Simulation summary

Crystal  Symmetry  Case  Theory  Remark  Result
(010)-oriented NbW<sub>2</sub>SiGe<sub>5</sub> surface  Cm, no. 8  9.3 Å film  r²SCAN  -  WF 4.26 eV
HfSeTe  P3m1, no. 156  two-dimensional crystal, 2 layers  GGA-PBE  -  electronic density of states near the Fermi level (within about 0.2 eV) 0.171 states/eV per atom
ordered W<sub>0.5</sub>Mo<sub>0.5</sub>S<sub>0.5</sub>Te<sub>1.5</sub>  P3m1, no. 156  neutral sulfur antisite on the tungsten site, 24-atom cell, from the pure elements  r2SCAN+rVV10  -  defect formation energy 4.23 eV
(11-20)-oriented hexagonal MnNiGe surface  P6<sub>3</sub>/mmc, no. 194  8.2 Å film  LDA  doubtful: it includes the strain energy of another functional's geometry  E<sub>surf</sub> 2.01 J/m²
rutile tungsten dioxide  -  -  LDA  -  electronic density of states near the Fermi level (within about 0.2 eV) 0.247 states/eV per atom
InAlPAs  Pmm2  Te substituting for P, 1 in 8  r²SCAN  -  substitutional energy 1.40 eV
(11-20)-oriented Cd<sub>2</sub>HgS<sub>2</sub>Se surface  P3m1, no. 156  8.5 Å film  GGA-PBE  -  E<sub>vac</sub> − E<sub>VBM</sub> 5.78 eV
CoCuGe<sub>2</sub>  Pmn2<sub>1</sub>, no. 31  -  vdW-DF2  doubtful: it includes the strain energy of another functional's geometry  E<sub>f</sub> 0.35 eV/atom
ordered Mg<sub>0.5</sub>Cd<sub>0.25</sub>Zn<sub>0.25</sub>O  P3m1, no. 156  -  GGA-PBE  without LO-TO splitting  highest phonon wavenumber at q = 0 (without LO–TO splitting) 603 1/cm
ordered GeS<sub>1.4</sub>Se<sub>0.6</sub>  -  two-dimensional crystal  GGA-PBE  doubtful  E<sub>vac</sub> − E<sub>VBM</sub> 5.77 eV
Ge5Si  Cm  neutral H interstitial, 30-atom cell, Ge-rich  r²SCAN  doubtful: it includes the strain energy of another functional's geometry  defect formation energy 1.45 eV
(010)-oriented RuVO<sub>4</sub> surface  P2<sub>1</sub>/c, no. 14  7.2 Å film  r²SCAN  doubtful: it includes the strain energy of another functional's geometry  E<sub>surf</sub> 1.28 J/m²
(11-20)-oriented CSi<sub>2</sub> surface  P3m1, no. 156  4.8 Å film  LDA  -  calculated E<sub>gap</sub> 0.00 eV
Rh<sub>3</sub>Si<sub>2</sub>  P-3m1, no. 164  cobalt dopant on a rhodium site (12-fold site), 1 in 18  r²SCAN  -  substitutional energy 1.08 eV
Cr<sub>4</sub>Fe<sub>3</sub>RuN<sub>2</sub>  I4/mmm, no. 139  -  MACE-MPA-0 (machine-learned potential)  -  E<sub>f</sub> -0.13 eV/atom
WPt<sub>2</sub>  Immm, no. 71  neutral vacancy on the tungsten sublattice, 27-atom cell, Pt-rich  r²SCAN  -  defect formation energy 1.30 eV
Si<sub>3</sub>Ge<sub>2</sub>Sn  P3m1, no. 156  neutral germanium antisite on the silicon site (next to 1 Ge and 3 Sn), 24-atom cell  r²SCAN  -  calculated E<sub>gap</sub> (HOMO-LUMO) 0.175 eV
vacancy-ordered double perovskite rubidium hexabromostannate  -  -  HSEsol  -  calculated E<sub>gap</sub> 2.27 eV
Cd<sub>5</sub>HgS<sub>6</sub>  Cm, no. 8  neutral vacancy on the cadmium sublattice (site 1 of 5), 24-atom cell, from the pure elements  LDA  doubtful: it includes the strain energy of another functional's geometry  defect formation energy 3.91 eV
(111)-oriented Mg<sub>3</sub>Lu surface  Pm-3m, no. 221  5.2 Å film  LDA  -  WF 3.88 eV
ordered Ge<sub>0.25</sub>Si<sub>0.75</sub>  P3m1, no. 156  neutral vacancy on the germanium sublattice (site 3 of 4), 48-atom cell  GGA-PBE  doubtful  total magnetic moment per cell 0.218 Bohr magnetons; max. atomic spin moment m<sub>s</sub> 0.026 Bohr magnetons
A7 antimony  -  substitutional gallium impurity, 1 in 32  GGA-PBE  doubtful  electronic density of states near the Fermi level (within about 0.4 eV) 0.245 states/eV per atom
ordered BiSbSe<sub>0.5</sub>Te<sub>2.5</sub>  Cm, no. 8  neutral bismuth antisite on the antimony site (next to 6 Te), 30-atom cell  r2SCAN+D3(BJ)  -  mean radial displacement of the defect's first coordination shell (positive outward) 0.055 Å; largest atomic shift in the host crystal 0.078 Å
ordered GaTe<sub>0.5</sub>Se<sub>0.5</sub>  R3m, no. 160  arsenic dopant on a tellurium site, under -1% of biaxial strain in the (0001) plane (on the ordered crystal's own axes), 1 in 7  optB88-vdW  doubtful: it includes the strain energy of another functional's geometry  substitutional energy 0.63 eV
molybdenum mononitride (MoN)  P6<sub>3</sub>/mmc, no. 194  neutral hydrogen in an interstitial position, 32-atom cell, Mo-rich  PET-OMat-S (machine-learned potential)  -  defect formation energy 1.81 eV
SnSi<sub>5</sub>  P3m1, no. 156  -  HSE06@PBE  -  calculated E<sub>gap</sub> 0.61 eV
ZnO  F-43m  (110) surface, 9.8 Å film  GGA-PBE  -  mean NN distance 1.952 Å; slab thickness d between the centres of the outermost atoms 8.195 Å; shortest interatomic distance 1.879 Å
ordered InTe<sub>0.5</sub>Se<sub>0.5</sub>  R3m, no. 160  two-dimensional crystal, 1 layer  PBE+D3(BJ)  -  electron band mass 0.17 m0
(11-20)-oriented SnSi<sub>2</sub> surface  P3m1, no. 156  6.2 Å film, hydrogen-capped  GGA-PBE  -  E<sub>surf</sub> with the bulk solid and H<sub>2</sub> molecules as reference states 0.143 J/m²
ordered BiSbSe<sub>1.5</sub>Te<sub>1.5</sub>  Cm, no. 8  two-dimensional crystal, 2 layers  PBE+D3(BJ)  -  mean NN distance 2.934 Å; vertical distance between the top and bottom atoms 17.16 Å; average spacing between neighboring layers 9.814 Å
(11-20)-oriented ordered GaP<sub>0.5</sub>Sb<sub>0.5</sub> surface  R-3m, no. 166  7.4 Å film  RPBE+D3  -  WF 4.15 eV
ordered Mg<sub>0.8</sub>Cd<sub>0.2</sub>O  Immm, no. 71  -  HSE06@PBE  -  calculated E<sub>gap</sub> 3.68 eV